First-principles data

According to r2SCAN ΔSCF on r2SCAN+rVV10 geometries, an O atom (in C9H17HfN2O3; bonded to O and C; accepting an H bond from O) of the adsorbed product of the step O-Hf(C5H5)(NMe2)2* + O3 → O-Hf(NMe2)2(C5H5O3)* (earlier: HfCp(NMe2)3 binds at O-H and loses NMe2 as HNMe2) on α-cristobalite SiO<sub>2</sub>(101) with 4.9 Q³ silanols/nm² (adsorption density 0.61 nm⁻²) (remark: not checked against measurements; the product may have lower forms) has an O 1s BE shift due to initial-state effects (reference: O attached to one O in an isolated O<sub>3</sub> molecule) of -0.72 eV. At the r²SCAN level, interstitial Ga in InGaZnO4 in P2/m (with its cations ordered, in its lowest form at each charge) (remark: the same atoms are lower as another defect; one charge would lose its carrier to a band; not checked against measurements) shows a (+1/+3) transition level above the valence band of 1.86 eV, a shift per unit pressure of the (+3/+1) defect level measured from the valence band edge, E<sub>T</sub> − E<sub>V</sub> of 5 meV/GPa and a ∂(E<sub>CBM</sub> − ε(+3/+1))/∂P of 15 meV/GPa.